Calculated properties

Crystal, Symmetry, Method, "ε″ (interband, 0.5 eV)", "ε″ (interband, 0.75 eV)", "ε″ (interband, 1 eV)", "ε″ (interband, 1.25 eV)", "ε″ (interband, 1.5 eV)", "ε″ (interband, 2 eV)"
Ba2 Cu15 Zn2, R-3m, DFT-r2SCAN, 148, 79, 56, 35, 20, 10